Calculated properties

[PBE] CaMg2Sb2(10-11) surface [P-3m1], 17.7 Å slab: CBM depth below vacuum = 3.95 eV
[PBEsol] Mg2SSe(11-20) surface [R-3m], 7.5 Å slab: nearest-neighbor distance averaged over all atoms = 2.483 Å, distance between the top and bottom atomic planes of the slab = 6.104 Å, shortest interatomic distance = 2.439 Å